{"compound": "ZrTiMoCu", "space_group": "F-43m", "method": "PBEsol", "single-crystal elastic constant C44 [GPa]": 68.99, "direction-averaged Drude plasma frequency [eV]": 4.602, "(ρλ)_avg over directions [10⁻¹⁶ Ω m²]": 9.705, "Poisson's ratio (Hill)": 0.338, "isotropic aggregate V_P [km/s]": 5.487, "transverse elastic wave velocity in the polycrystal [km/s]": 2.712}
{"compound": "rhombohedral AuFeF6", "space_group": "R-3", "system": "+1.6% (10-10) biaxial strain", "method": "PBEsol", "mean atomic volume [Å^3/atom]": 15.1}
{"compound": "Cd3FeCu2O6", "space_group": "C2/m", "method": "HSE06", "total magnetic moment per atom [Bohr magnetons per atom]": 0.50}
{"compound": "Ge4S7O", "space_group": "P1", "method": "PBEsol", "remark": "without LO-TO splitting", "ω_max(Γ) [cm⁻¹]": 750}
{"compound": "Pb2Cd2SSe3", "space_group": "Pm", "method": "optPBE-vdW", "computed E_g (direct) [eV]": 0.637}
{"compound": "Y3RuNi2", "space_group": "P4/mmm", "method": "optB88-vdW", "mean atomic volume [Å^3/atom]": 19.3}
{"compound": "tetragonal sodium bismuth fluoride", "space_group": "I4_1/amd", "system": "keeping the AgBiF4 lattice", "method": "HSE06", "computed band gap E_g [eV]": 6.01}
{"compound": "Ti3TeS5", "space_group": "Cm", "method": "r2SCAN+D3(BJ)", "mean atomic volume [Å^3/atom]": 20.7}